formula; symmetry; system; expt.; functional; WF [eV]
Al; Fm-3m; (001) surface, 4.0 Å film; work function 4.41 eV (fcc, (001) face); DFT (PBEsol); 4.24